Simulation summary

Q: What does AM05 give for Y3PdNiCuIn3 [P-6, hexagonal]?
A: The density of states within about 0.2 eV of the Fermi energy is 0.740 states/eV per atom.

Q: What does r²SCAN give for TiPt2Al5 [I4/mmm]?
A: The density of states within about 0.2 eV of the Fermi energy is 0.286 states/eV per atom, the G_H is 76.98 GPa, the Young's modulus (Voigt–Reuss–Hill average) is 194.5 GPa, the single-crystal elastic constant C11 is 227.6 GPa, the single-crystal elastic constant C12 is 75.20 GPa and the single-crystal elastic constant C13 is 96.75 GPa.